First-principles data

amorphous InGaZnO4, In atom (bonded to 5 O; 3.87 Å from the defect) at interstitial H (charge -1; as H on metal; nearest metals Zn at 1.6 Å, Ga at 1.8 Å, Ga at 2.7 Å, In at 3.1 Å and Ga at 3.3 Å) | r2SCAN (remark: not checked against measurements; a learned potential made the glass; usually not the lowest form at this charge; without the cell's charged background, about 0.2 eV higher per unit of positive charge; with the core hole its sign may differ) | initial-state chemical shift of the In 1s binding energy from its mean in the defect-free film 0.26 eV | In 1s binding energy shift in the initial-state approximation, relative to the same atom without the defect -0.13 eV